Computed values

tetragonal Nb<sub>2</sub>WMo (110) surface in P4/mmm, thickness t = 9.0 Å by GGA-PBEsol → density of electronic states g(E) within roughly 0.2 eV on either side of the Fermi level 0.906 states/eV per atom
tetragonal Pd<sub>2</sub>AgCu<sub>5</sub> in I4/mmm by r2SCAN+rVV10+SOC → density of electronic states g(E) within roughly 0.4 eV on either side of the Fermi level 0.319 states/eV per atom